Simulation summary

According to DFT (PBEsol), H₂CdGeO₄ (No. 6) (-0.5% (001) biaxial strain) (remark: doubtful) has a minimum first-shell coordination distance d_min of Cd of 2.210 Å.
At the DFT (PBE) level, Y2CdZrO6 (P21/c) shows a minimum first-shell coordination distance d_min of Cd of 2.213 Å and a d_max from Cd to its first coordination shell of 2.218 Å.